{"compound": "Mg₂YBiO₆", "space_group": "R3, no. 146", "method": "DD-r2SCANH", "calculated minimum direct band gap [eV]": 4.529}
{"compound": "BaYLiSe₃", "space_group": "Cmcm, no. 63", "method": "evGW0@r2SCAN", "calculated minimum direct band gap [eV]": 3.057}
{"compound": "chalcopyrite-type CuPN₂", "method": "PBEsol", "calculated minimum direct band gap [eV]": 2.016}
{"compound": "carbon dioxide-III", "system": "+2.25% biaxial strain in the (010) plane, other dimensions held", "method": "r2SCAN+D3(BJ)", "calculated minimum direct band gap [eV]": 7.767}
{"compound": "MgPbZn₂Se₂S₂", "space_group": "Cm, no. 8", "method": "PBEsol", "calculated minimum direct band gap [eV]": 1.851}
{"compound": "ordered Al₀.₅In₀.₅B₄P₃Sb₂", "space_group": "Pm, no. 6", "system": "+2% uniaxial strain along [010]", "method": "LDA", "calculated minimum direct band gap [eV]": 0.224}
{"compound": "ordered K₀.₂₅Li₀.₇₅HSe", "space_group": "P2, no. 3", "method": "HSE06", "calculated minimum direct band gap [eV]": 3.683}
{"compound": "gold trichloride (AuCl₃)", "space_group": "P2₁/c, no. 14", "system": "+3% biaxial strain in the (001) plane", "method": "HSE06@PBE", "calculated minimum direct band gap [eV]": 2.598}
{"compound": "C₂H₅Cl", "space_group": "P2₁/c, no. 14", "method": "r2SCAN+D4", "calculated minimum direct band gap [eV]": 6.123}
{"compound": "Li₃BiO₄", "space_group": "I4/mmm, no. 139", "method": "HSE06", "calculated minimum direct band gap [eV]": 2.696}
{"compound": "In₅BSb₆", "space_group": "C222, no. 21", "method": "HSE06", "calculated minimum direct band gap [eV]": 0.269}
{"compound": "C₅₀H₄₈N₆S₂", "space_group": "P1̄, no. 2", "method": "SCC-DFTB+LJ (tight binding)", "calculated minimum direct band gap [eV]": 0.802}
{"compound": "Sr₂LuSbO₆", "space_group": "C2/m, no. 12", "method": "HSEsol", "calculated minimum direct band gap [eV]": 5.442}
{"compound": "ordered Cd₀.₆Mg₀.₄S₀.₆Te₀.₄", "space_group": "I4̄m2, no. 119", "method": "HSE06", "calculated minimum direct band gap [eV]": 1.913}
{"compound": "xenon(II) fluoride (XeF₂)", "space_group": "I4/mmm, no. 139", "system": "at 8 GPa", "method": "TM", "calculated minimum direct band gap [eV]": 2.336}
{"compound": "Sr₂ZnN₂O₈", "space_group": "C2/m, no. 12", "method": "HSE06", "calculated minimum direct band gap [eV]": 5.444}
{"compound": "La₃CuSiSe₇", "space_group": "P6₃, no. 173", "method": "PBE0", "calculated minimum direct band gap [eV]": 3.363}
{"compound": "Ca₂PtO₄", "space_group": "Cmmm, no. 65", "system": "at 6 GPa", "method": "HSE06", "calculated minimum direct band gap [eV]": 3.484}
{"compound": "SrPbHf₂O₆", "space_group": "Imm2, no. 44", "method": "AM05", "calculated minimum direct band gap [eV]": 3.667}
{"compound": "monoclinic barium bismuth oxide", "space_group": "C2/m, no. 12", "system": "at 6 GPa", "method": "HISS", "calculated minimum direct band gap [eV]": 2.724}
{"compound": "KSbI₄", "space_group": "C2/m, no. 12", "method": "evGW0@r2SCAN", "calculated minimum direct band gap [eV]": 2.973}
{"compound": "C4H6O2", "space_group": "Fdd2", "system": "at 8 GPa", "method": "HSEsol", "calculated minimum direct band gap [eV]": 6.047}
{"compound": "SrGe₂I₆", "space_group": "C2/m, no. 12", "system": "+2% biaxial strain in the (001) plane, other dimensions held", "method": "HSE06", "calculated minimum direct band gap [eV]": 3.097}
{"compound": "Mg2Zn3S5", "space_group": "I-4m2", "system": "on the lattice of Mg2Cd3S5", "method": "HSE06", "calculated minimum direct band gap [eV]": 2.982}